{"formula": "an isolated pair of neutral Ga and Rb atoms", "case": "lowest electronic state found, relative to the separate atoms", "xc": "scalar-relativistic Hartree-Fock", "remark": "not checked against measurements", "interaction energy (2 Å apart) [eV]": 4.916, "interaction energy (2.2 Å apart) [eV]": 2.755, "interaction energy (2.4 Å apart) [eV]": 1.502, "interaction energy (2.6 Å apart) [eV]": 0.788, "interaction energy (2.8 Å apart) [eV]": 0.409}
{"formula": "single gas-phase pair of neutral Tc and Ba atoms", "case": "lowest electronic state found, relative to the separated-atom limit", "xc": "scalar-relativistic r²SCAN", "remark": "not checked against measurements; r2SCAN's free Tc atom has a configuration that isn't the lowest in CCSD(T)", "interaction energy (1.1 Å apart) [eV]": 169.3, "interaction energy (1.2 Å apart) [eV]": 108.3, "interaction energy (1.3 Å apart) [eV]": 69.09, "interaction energy (1.4 Å apart) [eV]": 43.13, "interaction energy (1.5 Å apart) [eV]": 26.23, "interaction energy (1.6 Å apart) [eV]": 15.32}
{"formula": "an isolated pair of neutral Zn and Te atoms", "case": "lowest electronic state found, relative to the separate atoms", "xc": "scalar-relativistic ωB97M-V", "remark": "not checked against measurements", "interaction energy (1.3 Å apart) [eV]": 41.85, "interaction energy (1.4 Å apart) [eV]": 26.85, "interaction energy (1.5 Å apart) [eV]": 17.09, "interaction energy (1.6 Å apart) [eV]": 10.63, "interaction energy (1.8 Å apart) [eV]": 3.517, "interaction energy (2 Å apart) [eV]": 0.523}
{"formula": "single gas-phase pair of neutral P and Sr atoms", "case": "lowest electronic state found, relative to the separated-atom limit", "xc": "scalar-relativistic ωB97M-V", "remark": "not checked against measurements", "interaction energy (1.8 Å apart) [eV]": 4.436, "interaction energy (2 Å apart) [eV]": 1.304, "interaction energy (2.2 Å apart) [eV]": -0.170, "interaction energy (2.4 Å apart) [eV]": -0.762}
{"formula": "an isolated pair of neutral O and Rb atoms", "case": "lowest electronic state found, relative to the separate atoms", "xc": "scalar-relativistic CCSD(T)", "remark": "not checked against measurements", "interaction energy (1 Å apart) [eV]": 44.12, "interaction energy (1.1 Å apart) [eV]": 26.05, "interaction energy (1.2 Å apart) [eV]": 15.49, "interaction energy (1.3 Å apart) [eV]": 9.199, "interaction energy (1.4 Å apart) [eV]": 5.300, "interaction energy (1.5 Å apart) [eV]": 2.726}
{"formula": "single gas-phase pair of neutral O and W atoms", "case": "lowest electronic state found, relative to the separated-atom limit", "xc": "scalar-relativistic CCSD(T)", "remark": "not checked against measurements", "interaction energy (0.2 Å apart) [eV]": 9266.5, "interaction energy (0.3 Å apart) [eV]": 3680.2, "interaction energy (0.35 Å apart) [eV]": 2451.8, "interaction energy (0.4 Å apart) [eV]": 1682.8, "interaction energy (0.45 Å apart) [eV]": 1191.2, "interaction energy (0.5 Å apart) [eV]": 863.5}
{"formula": "single gas-phase pair of neutral V and Re atoms", "case": "lowest electronic state found, relative to the separated-atom limit", "xc": "scalar-relativistic MP2", "remark": "not checked against measurements; lacks spin-orbit coupling, which matters here", "interaction energy (1 Å apart) [eV]": 118.1, "interaction energy (1.1 Å apart) [eV]": 65.52}
{"formula": "single gas-phase pair of neutral Co and Ni atoms", "case": "lowest electronic state found, relative to the separated-atom limit", "xc": "scalar-relativistic ωB97M-V", "remark": "not checked against measurements", "interaction energy (2 Å apart) [eV]": -0.861}